Simulation summary

Task: estimate the MS2 result for cubic Sr2NiWO6 (Fm-3m).
Answer: net magnetization 0.20 Bohr magnetons per atom

Q: What does PET-OMat-S (machine-learned potential) give for FeCoNi2 (I4/mmm) (+2.4% biaxial strain in the (001) plane, other dimensions held)?
A: The E(ε) − E(0) is 15.74 meV atom⁻¹ and the average in-plane stress (tensile positive) is 9.135 GPa.

Q: What does LAK give for C15 HfNi2 (Fd-3m)?
A: The density of states within about 0.2 eV of the Fermi energy is 0.506 states/eV per atom.

Q: What does SevenNet-l3i5 (machine-learned potential) give for YbPt5 (Cm) (+2% biaxial strain in the (001) plane) (remark: doubtful: the cells may differ in a second way, such as a distortion that only some of them made, so their differences needn't come from the stated change)?
A: The average volume per atom is 18.1 Å³ per atom.

Q: What does BEEF-vdW give for V2MoSi2 (P4/mbm)?
A: The formation energy is -0.43 eV/atom.

Q: What does r²SCAN+D3(BJ) give for W2VS3Se3 (Cm) (+3% biaxial strain in the (100) plane)?
A: The longest W–neighbour distance in the first coordination sphere is 2.541 angstrom and the εzz (z normal to the (100) plane) is -1.551 %.

Task: estimate the PBEsol result for Pd8Cu (I4/mmm).
Answer: softest optical mode frequency at q = 0 (negative if unstable) 121.2 1/cm

Task: estimate the r2SCAN result for La2FeScSe6 (Fm-3m) (at 1 GPa).
Answer: net magnetization 0.10 Bohr magnetons per atom